DFT results

Compound  Case  Method  Remark  Bond dissociation energy at 0 K [eV]
gas-phase dissociation GaMe2(OH2) → GaMe(OH2) + CH3  -  r²SCAN-D4//ωB97X-D3(BJ)  not checked against measurements  1.52
gas-phase dissociation MeSO3H → CH3SO2 + OH  parent molecule: methanesulfonic acid  CCSD(T)//ωB97X-D3(BJ)  not checked against measurements  3.79
the gas-phase dissociation GaH3(NHMe2) → GaH3 + HNMe2  -  ωB97M-V//ωB97X-D3(BJ)  not checked against measurements  1.03
gas-phase dissociation SiMe3(StBu) → SiMe2(StBu) + CH3  -  PBE0-D3(BJ)//ωB97X-D3(BJ)  not checked against measurements  3.64